DFT (r2SCAN) gives Sc2Ag3Sn3 (Pmmm) a second-order elastic constant C11 of 123 GPa, a second-order elastic constant C12 of 58.1 GPa, a second-order elastic constant C13 of 70.3 GPa, a second-order elastic constant C22 of 109 GPa, a second-order elastic constant C23 of 64.5 GPa and a second-order elastic constant C33 of 118 GPa.
r2SCAN+rVV10 predicts that C₁₈H₁₂F₄I₂N₂ (P1̄) has a second-order elastic constant C45 of -9.0 GPa, a second-order elastic constant C46 of -12.0 GPa and a second-order elastic constant C56 of 11.4 GPa.